- amorphous InGaZnO4 quenched at 270 K/ps, O atom (bonded to 2 Ga and 1 Zn; 2.58 Å from the defect) at an O vacancy holding one H (charge -1; as H on metal; the missing O was bonded to 2 In and 1 Ga; nearest metals Ga at 1.6 Å, In at 2.1 Å, In at 2.7 Å, Ga at 3.5 Å and Ga at 3.6 Å): HSE06 on r²SCAN geometries (remark: such values missed their lab check; a learned potential made the glass; it may ionize in a larger cell; metals trap two of the electrons, and in HSE06 such forms are almost never as stable as charge +1) electric quadrupole coupling constant C_Q of the O-17 nucleus 5.73 MHz